Computed values

compound  symmetry  system  method  result
Ca1 Pt1 Zn2 (11-20) surface  R3m  8.7-Å-thick slab  PET-OMat-S (machine-learned potential)  surface energy γ 0.79 J/m^2
ZrIr2Si  Cmcm  (001) surface, 3.4 Å film  r²SCAN+SOC  surface energy γ 3.24 J/m^2
Ga1 Pd4 Y5  P4/mmm  neutral V_Y (site 1 of 3), cell size N_atoms = 40  SG4  DOS near EF (about ±0.4 eV) 0.615 states/eV per atom
Pd6 Sb3 Y2  P31m  In_Sb, 1 in every 9 substituted  GGA-PBEsol  DOS near EF (about ±0.4 eV) 0.450 states/eV per atom
Al1 As1 Ca1 O1  P63mc  -  GGA-PBEsol  softest optical mode frequency at q = 0 (negative if unstable) 75.49 cm-1
Au1 In1 Te3 Zr1  P-1  -  GGA-PBEsol  length of lattice vector a 4.046 Å; lattice constant b 8.711 Å; c 9.929 Å
Ir4Ni  R-3m  Ag substituting for Ni, 1 in 7  WC  DOS near EF (about ±0.4 eV) 1.131 states/eV per atom
Ag3Cu4  R-3m  -  r²SCAN  enthalpy of formation 0.11 eV per atom